Compound; Case; Theory; Remark; min. optical phonon freq. at Γ (24 atoms/cell, no NAC) [cm-1]; Highest optic-mode wavenumber at the Brillouin-zone centre (cell of 24 atoms, LO–TO splitting omitted) [cm-1]
anatase TiO2; (001) film at 0% biaxial strain, space group I41/amd; DFT-PBEsol; not checked against measurements; 70; 807